Simulation summary

Cu₇Ge₃ in #12 by r2SCAN => shear modulus 36 GPa, Young's modulus 99 GPa
Sr₃Cu₂Ge₃ in #63 by r2SCAN => shear modulus 29 GPa, Young's modulus 73 GPa
La3NbO7 in Cmcm by r2SCAN => shear modulus 70 GPa, Young's modulus 178 GPa
KNa2GdI6 in R3 by r2SCAN+rVV10 => shear modulus 5 GPa, Young's modulus 15 GPa